Computed values

According to r2SCAN+rVV10, the band of the Mo-O stretch of O bonded to Mo and Si (mixed with the Si-O stretch of O bonded to Mo and Si; bend of OH bonded to Si; one mode per cell) at the reacting site after the step O-H* + MoCl5 → O-MoCl4* + HCl on α-cristobalite SiO₂(101) with a single-silanol density of 4.9 nm⁻² (1.6 nm² cell) (remark: the product may have lower forms) has a mean length of the stretching bonds of 1.790 Å, a Cartesian force constant between the bond's two atoms (along the bond) of 28.7 eV/Å² and a share of the named motion in the band of 34 %.